a-SiO₂ with an OH site density of 4.1 sites/nm², reaction [C2H2N3]* + Ru(EtCp)2 → EtCp* + [C2H2N3]Ru(EtCp) (Ru(EtCp)2 = bis(ethylcyclopentadienyl)ruthenium) at a full inhibitor layer of 1,2,4-triazole (bound by triazole + OH* → C2H2N3* + H2O; 3.4 per nm²), 1.45 nm² cell, gas at 10 Pa
functional: transition-state theory on rev-vdW-DF2//r²SCAN+rVV10
remark: not checked against measurements; one patch of a glass that a learned potential made; the by-product is still bonded; the slab has a lower form; with estimated vibrations
Arrhenius activation energy of the gaseous product's desorption step, 250 °C: 0.95 eV
log10 of the desorption rate constant of the gaseous product in s⁻¹ at 250 °C: 10.0

a-Si₃N₄ surface bearing 4.3 NH₂ groups and 4.3 NH groups per nm², reaction [C3H4F3S]* + MoO2Cl2 → Cl* + [C3H4F3S]MoO2Cl at a full inhibitor layer of CF3C2H4SH (bound by CF3C2H4SH + NH2* → C3H4SF3* + NH3; 3.4 per nm²), 1.16 nm² cell, gas at 10 Pa
functional: transition-state theory on optB88-vdW//r²SCAN+rVV10
remark: not checked against measurements; its edge-sharing tetrahedra may be unusually reactive; one patch of a glass that a learned potential made; the slab has a lower form; with estimated vibrations
Arrhenius activation energy of the gaseous product's desorption step, 400 °C: 1.10 eV
log10 of the desorption rate constant of the gaseous product in s⁻¹ at 400 °C: 10.9

a-HfO₂ with an OH site density of 6.7 sites/nm², reaction [C2H5S]* + HfCp(NMe2)3 → NMe2* + [C2H5S]Hf(C5H5)(NMe2)2 (HfCp(NMe2)3 = (cyclopentadienyl)tris(dimethylamido)hafnium) at a full inhibitor layer of ethanethiol (bound by EtSH + OH* → C2H5S* + H2O; 3.3 per nm²), less one molecule per cell,, 1.19 nm² cell, gas at 10 Pa
functional: transition-state theory on optB88-vdW//r²SCAN+rVV10
remark: not checked against measurements; one patch of a glass that a learned potential made; the separated products may be too high; with estimated vibrations
Arrhenius activation energy of the gaseous product's desorption step, 250 °C: 1.38 eV
log10 of the desorption rate constant of the gaseous product in s⁻¹ at 250 °C: 10.0